First-principles data

With HSE06+D3(BJ), we obtain for a neutral Ti vacancy (10-fold site) in Ti3Te2 (space group I4/mmm) (45-atom cell, Ti-rich) (remark: doubtful: it includes the strain energy of another functional's geometry) a defect formation energy of 2.89 eV.

Calculations on a neutral Ni-on-Y antisite defect (Ni_Y) in orthorhombic YNiGa (space group Pnma, #62) (24-atom cell, from the pure elements) with rev-vdW-DF2 (remark: doubtful: it includes the strain energy of another functional's geometry) yield a defect formation energy of 2.35 eV.

With r2SCAN+SOC, we obtain for a neutral Zn vacancy (V_Zn) (site 3 of 3) in orthorhombic Y₆Zn₅Al (space group Cmmm, #65) (36-atom cell, from the pure elements) (remark: doubtful: it includes the strain energy of another functional's geometry) a defect formation energy of 1.44 eV.

Calculations on a neutral Sb vacancy (V_Sb) (site 2 of 3) in triclinic ScSb₃Se₄Te₂ (space group P1, #1) (30-atom cell, from the pure elements) with SevenNet-0+D3(BJ) (machine-learned potential) yield a defect formation energy of 1.48 eV.

Calculations on a neutral Ge vacancy (V_Ge) (site 2 of 3) in tetragonal La₂PdCu₃Ge₄ (space group P4̄m2, #115) (30-atom cell, from the pure elements) with PBEsol yield a defect formation energy of 1.48 eV.

With r²SCAN, we obtain for a neutral Ar interstitial in KAuHgS2 (space group P-1) (30-atom cell, from the pure elements) (remark: doubtful: it includes the strain energy of another functional's geometry) a defect formation energy of 1.60 eV.

Calculations on a neutral Ti-on-Hf antisite in Hf2TiGeO8 (space group P2/m) (24-atom cell, from the pure elements) with SevenNet-l3i5 (machine-learned potential) yield a defect formation energy of 1.44 eV.

Calculations on a neutral Tl-on-Os antisite defect (Tl_Os) in rhombohedral OsTlO₃ (space group R3̄, #148) (40-atom cell, from the pure elements) with r²SCAN yield a defect formation energy of -0.43 eV.

With optB88-vdW, we obtain for a neutral Ru-on-vanadium antisite defect (Ru_V) in tetragonal VRu₄Si₃ (space group P4/mmm, #123) (32-atom cell, from the pure elements) (remark: doubtful: it includes the strain energy of another functional's geometry) a defect formation energy of 2.33 eV.

Calculations on a neutral I vacancy (V_I) in tetragonal K₅PdO₂I (space group P4/mmm, #123) (36-atom cell, from the pure elements) with LDA (remark: doubtful: it includes the strain energy of another functional's geometry) yield a defect formation energy of 4.99 eV.

With r²SCAN, we obtain for a neutral Ca vacancy (V_Ca) in rhombohedral Ca₂LaFeO₆ (space group R3̄, #148) (40-atom cell, from the pure elements) (remark: not the ground state) a defect formation energy of 8.55 eV.

With PBEsol, we obtain for neutral H at an interstitial site (Hᵢ) in monoclinic In₅AsSb₄ (space group Cm, #8) (30-atom cell, from the pure elements) (remark: doubtful) a defect formation energy of 0.84 eV.